Computed values

PBEsol gives uranium palladium germanide (UPd2Ge2) (I4/mmm) (remark: not the ground state) a volume of 17.5 Å³ per atom.
r²SCAN gives Pt3Zn2O8 (C2/m) a volume of 11.6 Å³ per atom.
LDA predicts that magnesium zinc gallium oxide (MgZn2Ga2O6) (Cm) has a volume of 10.8 Å³ per atom.
r²SCAN predicts that yttrium iron carbide (Y2FeC2) (C2/m) has a volume of 15.9 Å³ per atom.
PET-OMat-S (machine-learned potential) gives indium gallium aluminum antimonide (InGa3AlSb5) (Cm) a volume of 31.3 Å³ per atom.
PET-OMat-S (machine-learned potential) gives Fe6Co6NiPd (Amm2) a volume of 11.7 Å³ per atom.
SevenNet-l3i5 (machine-learned potential) gives L10 CoNi (P4/mmm) a volume of 10.9 Å³ per atom.
r²SCAN predicts that SrSbVO5 (P-1) has a volume of 15.7 Å³ per atom.